Calculated properties

According to r²SCAN + Boltzmann transport with electron-phonon scattering, AuAl [P2$_{1}$/m] (lattice parameters b < a < c) (remark: this method missed its lab check) has a phonon-limited ρ (295 K, from direction-averaged σ) of 12.1 uOhm cm and an electron mean free path at 295 K, ρλ/ρ$_{ph}$ of 11.0 nm. According to PBEsol + Boltzmann transport, Al$_{2}$NiSc [Cmcm] (remark: the same calculation in r2SCAN missed its lab check) has an a-axis phonon-limited resistivity at 295 K of 12.4 uOhm cm, a phonon-limited electrical resistivity along b at 295 K of 22.3 uOhm cm, a phonon-limited electrical resistivity along c at 295 K of 26.5 uOhm cm and a directionally averaged electron-phonon resistivity at 295 K of 18.4 uOhm cm. According to RPBE + Boltzmann transport with electron-phonon scattering, NaCl-type LaTe (remark: the same calculation in r2SCAN missed its lab check; without dispersion, so weakly bound layers or chains may lie too far apart) has a ρ$_{ph}$(295 K) of 32.7 uOhm cm and an electron mean free path at 295 K, ρλ/ρ$_{ph}$ of 4.38 nm. According to RPBE + Boltzmann transport with electron-phonon scattering, In [I4/mmm] has an a-axis phonon-limited resistivity at 295 K of 11.3 uOhm cm, a phonon-limited electrical resistivity along c at 295 K of 11.4 uOhm cm, a phonon-limited ρ (295 K, from direction-averaged σ) of 11.3 uOhm cm and an electron mean free path at 295 K, ρλ/ρ$_{ph}$ of 7.10 nm. At the r²SCAN+SOC + Boltzmann transport level, L12 NbRu$_{3}$ (remark: the same calculation in r2SCAN missed its lab check; the mean free path is too short for Boltzmann transport to be reliable) shows a ρ$_{ph}$(295 K) of 13.2 uOhm cm, a ρ$_{ph}$(373 K) of 17.1 uOhm cm and a ρ$_{ph}$(673 K) of 32.1 uOhm cm. At the PBEsol + Boltzmann transport with electron-phonon scattering level, L12 Ni$_{3}$Ge (remark: the same calculation in r2SCAN missed its lab check) shows a ρ$_{ph}$(295 K) of 35.1 uOhm cm and an electron mean free path at 295 K, ρλ/ρ$_{ph}$ of 7.89 nm. At the r²SCAN + Boltzmann transport level, CsCl-type AgZn (remark: this method missed its lab check) shows a ρ$_{ph}$(295 K) of 5.37 uOhm cm, a ρ$_{ph}$(373 K) of 6.83 uOhm cm and a ρ$_{ph}$(673 K) of 12.4 uOhm cm. According to PBEsol + Boltzmann transport with electron-phonon scattering, MoSi2-type Ti2Pd [I4/mmm] (remark: the same calculation in r2SCAN missed its lab check) has an a-axis phonon-limited resistivity at 295 K of 13.6 uOhm cm, a phonon-limited electrical resistivity along c at 295 K of 17.6 uOhm cm, a phonon-limited ρ (295 K, from direction-averaged σ) of 14.7 uOhm cm and an electron mean free path at 295 K, ρλ/ρ$_{ph}$ of 7.49 nm. At the RPBE + Boltzmann transport level, Nb$_{3}$Be$_{2}$ [P4/mbm] (remark: the same calculation in r2SCAN missed its lab check; the mean free path is too short for Boltzmann transport to be reliable) shows an a-axis phonon-limited resistivity at 295 K of 49.1 uOhm cm, a phonon-limited electrical resistivity along c at 295 K of 29.8 uOhm cm and a directionally averaged electron-phonon resistivity at 295 K of 40.4 uOhm cm. At the r²SCAN + Boltzmann transport level, LiPt7 [Fm-3m] (remark: this method missed its lab check) shows a ρ$_{ph}$(295 K) of 11.0 uOhm cm, a ρ$_{ph}$(373 K) of 13.9 uOhm cm and a ρ$_{ph}$(673 K) of 24.1 uOhm cm. At the RPBE + Boltzmann transport with electron-phonon scattering level, D022 TaNi$_{3}$ (remark: the same calculation in r2SCAN missed its lab check) shows an a-axis phonon-limited resistivity at 295 K of 9.45 uOhm cm, a phonon-limited electrical resistivity along c at 295 K of 13.4 uOhm cm, a phonon-limited ρ (295 K, from direction-averaged σ) of 10.5 uOhm cm and an electron mean free path at 295 K, ρλ/ρ$_{ph}$ of 13.1 nm. According to PBEsol + Boltzmann transport with electron-phonon scattering, ScNi [Pm$\bar{3}$m] (remark: the same calculation in r2SCAN missed its lab check) has a ρ$_{ph}$(295 K) of 8.17 uOhm cm and an electron mean free path at 295 K, ρλ/ρ$_{ph}$ of 8.71 nm. At the r²SCAN+SOC + Boltzmann transport level, AuIn2 [Fm-3m] (remark: the same calculation in r2SCAN missed its lab check) shows a ρ$_{ph}$(295 K) of 8.55 uOhm cm, a ρ$_{ph}$(373 K) of 10.9 uOhm cm and a ρ$_{ph}$(673 K) of 19.7 uOhm cm. According to r²SCAN + Boltzmann transport with electron-phonon scattering, CsCl-type ScCu (remark: this method missed its lab check) has a ρ$_{ph}$(295 K) of 22.6 uOhm cm and an electron mean free path at 295 K, ρλ/ρ$_{ph}$ of 4.12 nm. According to PBEsol + Boltzmann transport, NiAs-type NiBi (remark: the same calculation in r2SCAN missed its lab check) has an a-axis phonon-limited resistivity at 295 K of 8.42 uOhm cm, a phonon-limited electrical resistivity along c at 295 K of 12.1 uOhm cm and a directionally averaged electron-phonon resistivity at 295 K of 9.38 uOhm cm. According to PBEsol + Boltzmann transport, Li$_{2}$RhGa [F$\bar{4}$3m] (remark: the same calculation in r2SCAN missed its lab check) has a ρ$_{ph}$(295 K) of 7.74 uOhm cm, a ρ$_{ph}$(373 K) of 10.1 uOhm cm and a ρ$_{ph}$(673 K) of 18.9 uOhm cm. At the PBEsol + Boltzmann transport with electron-phonon scattering level, L12 TiRh$_{3}$ (remark: the same calculation in r2SCAN missed its lab check) shows a ρ$_{ph}$(295 K) of 11.2 uOhm cm and an electron mean free path at 295 K, ρλ/ρ$_{ph}$ of 6.12 nm. According to r²SCAN + Boltzmann transport with electron-phonon scattering, Hf$_{2}$Au [I4/mmm] (remark: this method missed its lab check) has an a-axis phonon-limited resistivity at 295 K of 19.8 uOhm cm, a phonon-limited electrical resistivity along c at 295 K of 24.3 uOhm cm, a phonon-limited ρ (295 K, from direction-averaged σ) of 21.1 uOhm cm and an electron mean free path at 295 K, ρλ/ρ$_{ph}$ of 10.8 nm. At the PBEsol + Boltzmann transport level, L10 PdZn [P4/mmm] (remark: the same calculation in r2SCAN missed its lab check) shows an a-axis phonon-limited resistivity at 295 K of 4.66 uOhm cm, a phonon-limited electrical resistivity along c at 295 K of 2.46 uOhm cm and a directionally averaged electron-phonon resistivity at 295 K of 3.59 uOhm cm. According to PBEsol + Boltzmann transport with electron-phonon scattering, CrB-type VB (axis convention c < a < b) (remark: the same calculation in r2SCAN missed its lab check) has an a-axis phonon-limited resistivity at 295 K of 11.7 uOhm cm, a phonon-limited electrical resistivity along b at 295 K of 7.74 uOhm cm, a phonon-limited electrical resistivity along c at 295 K of 7.91 uOhm cm, a phonon-limited ρ (295 K, from direction-averaged σ) of 8.80 uOhm cm and an electron mean free path at 295 K, ρλ/ρ$_{ph}$ of 14.5 nm. At the r²SCAN+SOC + Boltzmann transport level, WAlB [Cmcm] (remark: the same calculation in r2SCAN missed its lab check) shows an a-axis phonon-limited resistivity at 295 K of 14.0 uOhm cm, a phonon-limited electrical resistivity along b at 295 K of 67.7 uOhm cm, a phonon-limited electrical resistivity along c at 295 K of 24.5 uOhm cm and a directionally averaged electron-phonon resistivity at 295 K of 23.6 uOhm cm. At the r²SCAN + Boltzmann transport with electron-phonon scattering level, D022-TiGa$_{3}$ (remark: this method missed its lab check) shows an a-axis phonon-limited resistivity at 295 K of 11.4 uOhm cm, a phonon-limited electrical resistivity along c at 295 K of 12.7 uOhm cm, a phonon-limited ρ (295 K, from direction-averaged σ) of 11.8 uOhm cm and an electron mean free path at 295 K, ρλ/ρ$_{ph}$ of 12.2 nm. At the RPBE + Boltzmann transport level, L12 TaRh$_{3}$ (remark: the same calculation in r2SCAN missed its lab check) shows a ρ$_{ph}$(295 K) of 9.40 uOhm cm, a ρ$_{ph}$(373 K) of 12.2 uOhm cm and a ρ$_{ph}$(673 K) of 22.6 uOhm cm. At the RPBE + Boltzmann transport level, MgAl$_{2}$ [I4$_{1}$/amd] (remark: the same calculation in r2SCAN missed its lab check) shows an a-axis phonon-limited resistivity at 295 K of 6.23 uOhm cm, a phonon-limited electrical resistivity along c at 295 K of 7.08 uOhm cm and a directionally averaged electron-phonon resistivity at 295 K of 6.49 uOhm cm. According to r²SCAN+SOC + Boltzmann transport, Ta [Im$\bar{3}$m] (remark: the mean free path is too short for Boltzmann transport to be reliable) has a ρ$_{ph}$(295 K) of 14.4 uOhm cm, a ρ$_{ph}$(373 K) of 18.4 uOhm cm and a ρ$_{ph}$(673 K) of 33.7 uOhm cm. At the PBEsol + Boltzmann transport with electron-phonon scattering level, face-centered cubic Ba (remark: the lattice has imaginary phonons at 295 K in one or more functionals) shows a ρ$_{ph}$(295 K) of 49.8 uOhm cm and an electron mean free path at 295 K, ρλ/ρ$_{ph}$ of 4.03 nm. At the r²SCAN + Boltzmann transport with electron-phonon scattering level, fcc Pb (remark: the phonons aren't converged) shows a ρ$_{ph}$(295 K) of 17.9 uOhm cm and an electron mean free path at 295 K, ρλ/ρ$_{ph}$ of 4.58 nm. At the PBEsol + Boltzmann transport level, Re3N [P-6m2] (remark: the same calculation in r2SCAN missed its lab check) shows an a-axis phonon-limited resistivity at 295 K of 15.6 uOhm cm, a phonon-limited electrical resistivity along c at 295 K of 9.61 uOhm cm and a directionally averaged electron-phonon resistivity at 295 K of 12.9 uOhm cm. At the PBEsol + Boltzmann transport level, Sc$_{2}$RuIn [P4/mmm] (remark: the same calculation in r2SCAN missed its lab check) shows an a-axis phonon-limited resistivity at 295 K of 17.1 uOhm cm, a phonon-limited electrical resistivity along c at 295 K of 9.65 uOhm cm and a directionally averaged electron-phonon resistivity at 295 K of 13.6 uOhm cm. At the RPBE + Boltzmann transport with electron-phonon scattering level, LiAg$_{2}$Al [Fm$\bar{3}$m] (remark: the same calculation in r2SCAN missed its lab check) shows a ρ$_{ph}$(295 K) of 5.33 uOhm cm and an electron mean free path at 295 K, ρλ/ρ$_{ph}$ of 17.1 nm. According to r²SCAN + Boltzmann transport, Rh has a ρ$_{ph}$(295 K) of 4.50 uOhm cm, a ρ$_{ph}$(373 K) of 5.83 uOhm cm and a ρ$_{ph}$(673 K) of 10.9 uOhm cm. At the RPBE + Boltzmann transport level, YCu2Si2 [I4/mmm] (remark: the same calculation in r2SCAN missed its lab check) shows an a-axis phonon-limited resistivity at 295 K of 10.7 uOhm cm, a phonon-limited electrical resistivity along c at 295 K of 10.6 uOhm cm and a directionally averaged electron-phonon resistivity at 295 K of 10.7 uOhm cm.